| compound | symmetry | system | theory | remark | density of states within about 0.2 eV of the Fermi level [states/eV per atom] |
|---|---|---|---|---|---|
| Hf2CrIn | P4/mmm | (110) surface, 4.6 Å film | TASK | doubtful | 0.977 |
| Al12Re | Im-3, cubic | (001) face, 11.2 Å film | DFT-PBEsol | - | 0.405 |
| Al4AuPdY2 | Amm2, orthorhombic | (010) face, 4.3 Å film | DFT-HSE06 | - | 0.465 |
| Nb7Ti | I4/mmm, tetragonal | (100) face, 9.2 Å film | DFT-r2SCAN | - | 1.421 |
| AlW2 | - | film with its surfaces parallel to the (11-20) planes, about 13 Å thick ({110} on the underlying cubic axes), with Pt for the outermost Al | DFT-HSE06 | - | 0.507 |
| AlAg5 | Cmmm, orthorhombic | (010) face, 18.1 Å film | HISS | doubtful | 0.256 |
| HfMoN | P4/nmm | - | MS-B86bl | - | 0.377 |
| In3YMg2 | Cmmm, orthorhombic | - | MS0 | - | 0.415 |